Simulation summary

Crystal; Symmetry; Case; Functional; Remark; Result
ordered MoS0.5SeTe0.5; Cm, no. 8; As_Te (site 2 of 2), 1 in 4; rVV10; doubtful; theoretical largest energy gap near the Fermi level 0.521 eV
NbVI6; P-31m, no. 162; neutral Li_i, 24-atom cell; HSE06+SOC; doubtful; "theoretical largest energy gap near the Fermi level 0.392 eV; theoretical E_LUMO − E_HOMO 0.392 eV"